DFT results

crystal	case	method	remark	⁹⁵Mo Fermi-contact hyperfine constant [MHz]	anisotropic ⁹⁵Mo hyperfine constant b (A∥ = a + 2b) [MHz]
4H-SiC	Mo in an interstitial position (Mo_i), 4H polytype, charge +1, spin 1/2, about C3v symmetry, nucleus: Mo with 6 Si at 2.19 to 2.57 Å and 6 C at 2.19 to 2.31 Å, part of the defect and with the most spin	DD-PBE0 on HSE06 geometries	transition-metal guests' couplings missed their lab check; the orbital term is left out, and may be large	54.2	-18.8